Calculated properties

trigonal TiP₂O₆F₂ (P3̄, no. 147) | r2SCAN+D3(BJ) | lowest zone-centre optic mode frequency (negative when imaginary) 86.09 cm-1
KTaF6 (Fm-3m) | r2SCAN | lowest zone-centre optic mode frequency (negative when imaginary) -27.96 cm-1
D022 Ni₃Ta (I4/mmm, no. 139), +1.2% (100) biaxial strain | PET-OMat-S (machine-learned potential) | lowest zone-centre optic mode frequency (negative when imaginary) 151.5 cm-1
monoclinic In₄NP₂As (Cm, no. 8) | r2SCAN | lowest zone-centre optic mode frequency (negative when imaginary) 51.10 cm-1
trigonal RhLiS₂ (P3̄m1, no. 164), [0001]–[11̄00] shear strain: +1.5% | PBEsol | lowest zone-centre optic mode frequency (negative when imaginary) 175.4 cm-1
LaLuO3 (Pnma), -1% biaxial strain in the (001) plane | PBEsol | lowest zone-centre optic mode frequency (negative when imaginary) 70.27 cm-1 | mean clamped-ion dielectric constant 4.800 | n∞ (orientational average) 2.191
Sn3Si2Ge (Imm2), -1.5% biaxial strain in the (001) plane, other dimensions held | PET-OMat-S+D3(BJ) (machine-learned potential) | lowest zone-centre optic mode frequency (negative when imaginary) 54.93 cm-1
cubic AuSrBaP (F4̄3m, no. 216) | PET-MAD-S 1.6 (machine-learned potential) | lowest zone-centre optic mode frequency (negative when imaginary) 71.29 cm-1 | average lattice thermal conductivity at 300 K 1.071 W/m-K | average lattice thermal conductivity of the isotopically pure crystal at 300 K 1.072 W/m-K
hexagonal NiTiP (P6₃/mmc, no. 194) | HSE06 | lowest zone-centre optic mode frequency (negative when imaginary) 102.6 cm-1
L12 Pt₃Cr, +1.5% (001) biaxial strain, out-of-plane dimension fixed | HSE06 | lowest zone-centre optic mode frequency (negative when imaginary) 114.2 cm-1
orthorhombic Ga₃AlBa₄O₁₀ (Fmm2, no. 42) | MACE-MPA-0 (machine-learned potential) | lowest zone-centre optic mode frequency (negative when imaginary) -185.5 cm-1
monoclinic NiMnP₄ (P2/m, no. 10) | PBEsol | lowest zone-centre optic mode frequency (negative when imaginary) 197.4 cm-1
Hf2ZrS6 (Cm), -1% uniaxial strain along [100] | r2SCAN | lowest zone-centre optic mode frequency (negative when imaginary) 58.95 cm-1 | mean clamped-ion dielectric constant 8.662 | n∞ (orientational average) 2.943
tetragonal Au₂V₃ (I4/mmm, no. 139) | PBEsol | lowest zone-centre optic mode frequency (negative when imaginary) 77.47 cm-1
tetragonal Ga₂SbS₄ (I4/m, no. 87), +2.4% (001) biaxial strain | r2SCAN | lowest zone-centre optic mode frequency (negative when imaginary) -45.81 cm-1
Hg8SeTe7 (P3m1) | PBEsol | lowest zone-centre optic mode frequency (negative when imaginary) 12.04 cm-1